Simulation summary

Task: estimate the PBEsol result for orthorhombic LaZnGa (Imm2).
Answer: incompressibility 62 GPa

Task: estimate the PET-OMAD-S (machine-learned potential) result for cubic Ca3CdF8 (Pm-3m).
Answer: incompressibility 93 GPa